La₂Ni₄GeAs₃ (space group No. 115)
functional: r2SCAN meta-GGA
product of resistivity and electron mean free path along the least favourable axis: 27.4 ×10⁻¹⁶ Ω m²

Sr₂Pt₄ZnIn₃ (space group No. 115)
functional: r2SCAN meta-GGA
product of resistivity and electron mean free path along the least favourable axis: 32.2 ×10⁻¹⁶ Ω m²

YTiSi3 (space group P63/mmc)
functional: r2SCAN meta-GGA
product of resistivity and electron mean free path along the least favourable axis: 28.6 ×10⁻¹⁶ Ω m²

V4Fe4Ir5 (space group I4/m)
functional: r2SCAN meta-GGA
product of resistivity and electron mean free path along the least favourable axis: 25.3 ×10⁻¹⁶ Ω m²
spin polarization of the current: -24 %

HfTiZnGa (space group I-4m2)
functional: r2SCAN meta-GGA
product of resistivity and electron mean free path along the least favourable axis: 32.3 ×10⁻¹⁶ Ω m²

CaYZn₂Al₂ (space group No. 164)
functional: r2SCAN meta-GGA
product of resistivity and electron mean free path along the least favourable axis: 18.4 ×10⁻¹⁶ Ω m²

Zr₂AlGe₃ (space group No. 38)
functional: r2SCAN meta-GGA
product of resistivity and electron mean free path along the least favourable axis: 38.0 ×10⁻¹⁶ Ω m²

Ca₂TiIr₃ (space group No. 194)
functional: r2SCAN meta-GGA
product of resistivity and electron mean free path along the least favourable axis: 14.8 ×10⁻¹⁶ Ω m²